Simulation summary

| Formula | System | Functional | Remark | Free-surface segregation energy from an interstitial site in bulk CoSi2 (negative if bound) (solute on the Ti fracture surface) [eV] |
|---|---|---|---|---|
| H interstitial at the coincidence-lattice interface between Si-terminated CoSi2(111) and Ti(0001) | interfacial solute density of one atom per 0.86 nm², 7:12 surface cells in coincidence at 10.9°, titanium layer strained by -2.2% and -2.2% | DFT (r2SCAN) | not checked against measurements; an idealized interface, with no sites tried inside the Ti; the partner has distorted; the fracture surfaces are metastable; the host has moments that may be an artifact; the interface was relaxed in a higher electronic state; the conductor would break within itself first | -2.12 |